First-principles data

formula & symmetry & expt. & method & result \\
\hline
TaWS$_{2}$Se$_{2}$ & P3m1 & - & PBE+D3(BJ) & density 8.418 g/cm^3; average nearest-neighbor distance 2.480 Å; a-axis lattice constant 3.290 Å; length of lattice vector c 12.35 Å; mean bond length between the W site and its 6 nearest neighbours 2.486 Å \\
GeHf$_{3}$C$_{3}$Sn & P3m1 & - & PBE & density 8.712 g/cm^3; average nearest-neighbor distance 2.217 Å; a-axis lattice constant 3.514 Å; length of lattice vector c 13.60 Å; mean first-shell distance ⟨R⟩ for the Hf site 2.148 Å \\
WSe3 & Pm-3m & - & PBEsol & density 5.992 g/cm^3; average nearest-neighbor distance 2.443 Å; a-axis lattice constant 4.885 Å; mean bond length between the Se site and its 2 nearest neighbours 2.443 Å \\
In & Pm-3m & In (distorted ccp, I4/mmm): density = 7.31 g/cm³ & PBEsol & density 6.931 g/cm^3; average nearest-neighbor distance 3.019 Å; a-axis lattice constant 3.019 Å; mean bond length between the In site and its 6 nearest neighbours 3.019 Å \\
Fe$_{4}$Co$_{3}$Pd & Cmmm & - & PBE & density 8.672 g/cm^3; average nearest-neighbor distance 2.474 Å; a-axis lattice constant 5.843 Å; b 11.52 Å; length of lattice vector c 2.881 Å; mean bond length between the Pd site and its 14 nearest neighbours 2.722 Å \\
ThCrSe$_{3}$ & Cmcm & - & PBEsol & density 8.010 g/cm^3; average nearest-neighbor distance 2.625 Å; a-axis lattice constant 3.976 Å; b 11.70 Å; length of lattice vector c 9.287 Å; mean bond length between the Cr site and its 6 nearest neighbours 2.561 Å \\
LiBiZr$_{2}$S$_{6}$ & Pmm2 & - & PBEsol & density 3.867 g/cm^3; average nearest-neighbor distance 2.442 Å; a-axis lattice constant 4.145 Å; b 9.839 Å; length of lattice vector c 6.220 Å; mean first-shell distance ⟨R⟩ for the S site 2.531 Å \\
ordered Zr$_{0.5}$Ti$_{0.5}$Se$_{2}$ & P$\bar{4}$m2 & - & PBEsol & density 5.738 g/cm^3; average nearest-neighbor distance 2.613 Å; a-axis lattice constant 4.498 Å; length of lattice vector c 6.507 Å; mean bond length between the Se site and its 2 nearest neighbours 2.613 Å \\